First-principles data

orthorhombic BGa2N3 (space group Imm2), (100) slab, 5.9 Å thick; r2SCAN+rVV10 (remark: doubtful: it includes the strain energy of another functional's geometry); surface energy γ 1.80 J/m^2
β-BiFeO3, (001) slab, 5.4 Å thick; LDA (remark: not the ground state; doubtful: it includes the strain energy of another functional's geometry); surface energy γ 1.10 J/m^2